4H-germanium, neutral V(Ge) (site 2 of 2), 72-site supercell, all Δμ = 0 relative to the elemental phases | PET-OMAD-S (machine-learned potential) | ΔEf: 1.93 eV
orthorhombic YSc6InN8 (space group No. 65), neutral In(Sc) (site 2 of 3), 32-site supercell, all Δμ = 0 relative to the elemental phases | DFT-r2SCAN (remark: doubtful: it includes the strain energy of another functional's geometry) | ΔEf: 4.65 eV
tetragonal NbW2 (space group No. 139), neutral V(W), 27-atom simulation cell, W-rich chemical potentials | DFT-PBE (remark: doubtful) | ΔEf: 3.82 eV
tetragonal dicopper antimonide (Cu2Sb) (space group No. 129), neutral N(i), 24-atom simulation cell, Sb-rich chemical potentials | PBE+D3(BJ) (remark: doubtful: it includes the strain energy of another functional's geometry) | ΔEf: 2.47 eV